Calculated properties

wurtzite AlN [P63mc], Ca on Al's site next to Zr on Al's site, charge +1, spin 1/2, about C1 symmetry, nucleus: Al with 4 N at 1.86 to 1.94 Å, 1.94 Å from the atom with the most spin by DD-PBE0 on HSE06 geometries -> ²⁷Al quadrupolar coupling constant 9.64 MHz, net spin within the atom's Voronoi cell -0.001 electrons
amorphous Ga2O3, O atom (bonded to 3 Ga at 1.82 to 1.93 Å) (the 3rd highest in coupling of 3 such), defect-free, quenched sample 5 by r²SCAN with semicore states (remark: such values missed their lab check; a learned potential made the glass) -> ¹⁷O quadrupole coupling constant (C_Q) 4.50 MHz